Task: estimate the r2SCAN+rVV10 result for Mn_6 supported on β-Si3N4 (10-10) with 4.5 NH2 per nm² and 4.5 NH per nm² (most stable cluster geometry obtained, surface reaction not included) (remark: this method missed its lab check; its magnetic state differs between methods).
Answer: energy released per atom when isolated adatoms aggregate into the cluster (positive if exothermic) 1.17 eV, dissociation energy for loss of one atom as an isolated adatom 1.89 eV, per-atom atomisation energy of the adsorbed cluster into gas-phase atoms, leaving the clean slab 1.83 eV and splitting energy into 3-atom + 3-atom adsorbed clusters 3.01 eV

Task: estimate the LAK on r2SCAN geometries result for GaP (F-43m) with C on 1.56% of the Ga sites (3.9×10²⁰ cm⁻³) (periodic array of neutral dopants, at the undoped r2SCAN lattice, no spin-orbit coupling) (remark: not checked against measurements).
Answer: conduction valley offset ΔE_L from the band edge (undoped host) 0.229 eV, Δ(E_L − E_c) of the L conduction valley on doping 0.054 eV and energy separation of the Γ valley from the lowest conduction band minimum in the undoped crystal 0.660 eV

Task: estimate the HSE result for As on Ge's site in rutile GeO2 (P42/mnm) (charge 0, spin 1/2, about D2h symmetry, nucleus: As with 6 O at 1.93 to 1.96 Å, part of the defect and with the most spin) (remark: this charge is never the stable one).
Answer: site spin magnetisation (Voronoi-cell integration) 0.285 electrons, integrated s spin density inside the atomic PAW sphere 0.323 electrons, integrated p spin density inside the atomic PAW sphere -0.010 electrons and d-orbital spin population in the atom's PAW sphere -0.003 electrons

Q: What does HSE06 ΔSCF on r2SCAN+rVV10 geometries give for a surface O atom (bonded to 3 Al; accepting an H bond from O; 2.9 Å below the adsorbate-free surface's top heavy atom) beside the adsorbed product of the step O-H* + Si2Cl6 → O-Si(SiCl3)Cl2* + HCl (SiCl3 = trichlorosilyl) on am-Al2O3 with a surface OH concentration of 7.2 per nm² (0.90 nm⁻² coverage) (remark: its lab check passed, but had no case like this; one small patch, and a learned potential made the glass; the surface is metastable, as it has a lower form; the product may have lower forms)?
A: The E_B(O 1s) (adsorbate-free surface E_vac = 0, calibrated to one experimental line) is 535.91 eV and the oxygen 1s core-electron binding energy shift (ΔCEBE) from the same level in the substrate is -0.08 eV.

Task: estimate the GGA-PBEsol result for O diffusion along the Σ13 (320)[001] symmetric tilt grain boundary in fcc Cu (remark: the same calculation in r2SCAN missed its lab check).
Answer: interstitial O E_m ∥ [001] 0.55 eV and interstitial O E_m ∥ [2-30] 1.46 eV

Task: estimate the DD-r2SCAN result for tin substituting for zirconium (Sn_{Zr}) in m-zirconia (total magnetic moment 1 μB for q = -1 and 0 μB for q = -2) (remark: one charge is never the lowest (negative U); the host also self-traps holes; such values missed their lab check).
Answer: emission bandwidth at 0 K for hole capture by a center of charge -2 0.58 eV

Task: estimate the B3LYP-D4/C-PCM result for the first intermediate in the aqueous cleavage of the Si-O bond of Si(OH)-O at a corner of the cube Si8O12, whose other corners bear H (a cluster model of SiO2) by acid hydrolysis with H3O⁺ (3 further explicit waters, etchant at 1 mol/L, associative path; at this point: adduct).
Answer: Si–O distance to the leaving group 1.635 Å

Q: What does rev-vdW-DF2 give for the reaction Ir(CH2CHCH2)(CO)3(g) + 1/3 NH3(g) → Ir(s) + 3/2 C2H2(g) + 3 CO(g) + 3/2 H2(g) + 1/6 N2(g) (remark: this method missed its lab check, putting depositions too far uphill)?
A: The reaction energy without zero-point or thermal corrections is 5.59 eV, the thermodynamic driving force as ΔG of reaction at 200 °C, each gas at 1 bar is 1.81 eV, the thermodynamic driving force as ΔG of reaction at 300 °C, each gas at 1 bar is 1.15 eV and the thermodynamic driving force as ΔG of reaction at 400 °C, each gas at 1 bar is 0.48 eV.

Task: estimate the r2SCAN+rVV10 result for the reaction H2O(g) + Cl* → OH* + HCl(g) (exchange with a surface group; the molecule's H atom bonds to the surface group's Cl atom, and the rest of the molecule stays on the surface) at a surface Al atom on otherwise clean AlN(10-10) surface (H on an adjacent N, 1.23 nm² surface cell) (remark: not checked against measurements).
Answer: adsorption energy prior to reaction, negative for binding -0.02 eV, reaction energy from separated reactants to separated products 0.66 eV, reaction energy to the adsorbed product state, referenced to the separated reactants, before desorption -0.15 eV and ΔE_des of the gaseous product 0.81 eV

Q: What does rev-vdW-DF2//r2SCAN+rVV10 give for the etch reaction ZrF4(s) + NMe3(g) → ZrF4(NMe3)(g) of bulk crystalline ZrF4 (C2/c) (remark: only r2SCAN+rVV10 has a lab check's verdict)?
A: The net reaction energy per atom removed is 0.83 eV.

Q: What does ωB97X-D3(BJ) give for the reactant complex of the gas-phase oxidative addition Pt(CH3)2(CO) + N2H4 → Pt(CH3)2(NH2)2(CO) (singlet)?
A: The entropy change from the isolated reactants at 298 K and 1 bar is -165.5 J/(mol K) and the overall charge on the first reactant's atoms by Hirshfeld (stockholder) partitioning is -0.22 e.

Q: What does rev-vdW-DF2 give for a bilayer of PtSSe (S-Pt-Se from the bottom) midway between AbC AcB and AbC BaC stacking (stacking written from the bottom layer up, anion sites capitalized) (remark: not checked against measurements)?
A: The ΔV (top vacuum − bottom vacuum) is 1181.8 mV.